Calculated properties

amorphous In-Ga-Zn-O (In:Ga:Zn = 5:1:6), O atom (of those within 4 Å) whose 1s level changes most at an O vacancy holding one H (charge +1) by LAK on r2SCAN geometries (remark: such values missed their lab check; a learned potential made the glass; some sites include a lasting rearrangement of the glass) -> size of the quadrupole coupling C_Q of ¹⁷O (mean over 21 sites) 3.13 MHz, size of the quadrupole coupling C_Q of ¹⁷O (lowest of 21 sites) 1.51 MHz, size of the quadrupole coupling C_Q of ¹⁷O (highest of 21 sites) 5.98 MHz, scatter (1σ) of the size of the quadrupole coupling C_Q of ¹⁷O (over 21 sites) 1.24 MHz, size of the quadrupole coupling C_Q of ¹⁷O (mean over the 3 sites where it's bonded to 2 In and 1 Ga) 4.11 MHz, size of the quadrupole coupling C_Q of ¹⁷O (mean over the 3 sites where it's bonded to 2 In and 1 Zn) 4.60 MHz